PBEsol gives VCrFe₄Pt₁₈ (I4/mmm) (remark: not the ground state) a total magnetic moment per atom of 0.89 μB/atom.
HSE06 predicts that CoIrGeSi₃ (Cm) has a DOS within ~0.4 eV of EF of 0.253 states/eV per atom.
WC gives a neutral Cu interstitial in Au8CuGe2 (C2/m) (33-atom cell) (remark: doubtful: the cells may differ in a second way, such as a distortion that only some of them made, so their differences needn't come from the stated change) a DOS within ~0.4 eV of EF of 0.306 states/eV per atom.
r2SCAN+rVV10 predicts that a neutral Cu vacancy (8-fold site) in MnCu3Al4 (P4/mmm) (32-atom cell, from the pure elements) (remark: doubtful: it includes the strain energy of another functional's geometry) has an energy of formation of 0.20 eV.